Simulation summary

the gas-phase oxidative addition Ru(cod)(CO)2 + CH3CH2I → Ru(C2H5)(cod)I(CO)2, cod: 1,5-cyclooctadiene; ωB97X-D3(BJ); Hirshfeld charge on the Ru in the product: 0.32 e